First-principles data

When beta-TaNO (001) [P2<sub>1</sub>/c] (7.7 Å thick layer) is calculated with DFT (PBEsol), the ionization energy is 7.0 eV. When the (010) surface of Ge2Sb2Te5 [Cm] (12.0 Å film) is calculated with DFT (PBEsol), the ionization energy is 4.6 eV. We ran DFT-LDA on the (100) surface of SnPbSeTe [P4/nmm] (6.6 Å film) and found that its ionization energy is 4.4 eV. When rock-salt LaAs (001) (15.5 Å thick layer) is calculated with PBE+SOC, the ionization energy is 3.7 eV. We ran DFT (PBE) on R8 Ge (11-20) (12.5-Å-thick slab passivated with hydrogen) and found that its ionization energy is 4.4 eV. We ran DFT (PBEsol) on neutral antisite tellurium on the selenium sublattice (Te<sub>Se</sub>) in a sheet of Sb<sub>2</sub>SeTe<sub>2</sub> (35-atom simulation cell) (remark: doubtful) and found that its ionization energy is 5.4 eV. When the (010) surface of Cd2SnO4 [Pbam] (10.0 Å film) is calculated with DFT-LDA, the ionization energy is 6.3 eV. When ordered Ga<sub>0.75</sub>Al<sub>0.25</sub>P<sub>0.75</sub>As<sub>0.25</sub> (11-20) [R3m] (5.8 Å thick layer) is calculated with DFT (PBEsol), the ionization energy is 5.4 eV. When a 2D slab of gamma-In<sub>2</sub>S<sub>3</sub> [P-3m1] (2-layer stack) is calculated with PBE+D3(BJ), the ionization energy is 6.8 eV. We ran PBEsol+D3(BJ) on a 2D slab of ordered InSe<sub>0.75</sub>S<sub>0.25</sub> [Pm] (2-layer stack) (remark: doubtful) and found that its ionization energy is 5.7 eV. When Te<sub>2</sub>Se (100) [C2] (10.8 Å thick layer) is calculated with LDA+SOC, the ionization energy is 4.9 eV. We ran DFT (PBEsol) on Te<sub>5</sub>Se (100) [C2] (17.6 Å thick layer) and found that its ionization energy is 5.0 eV.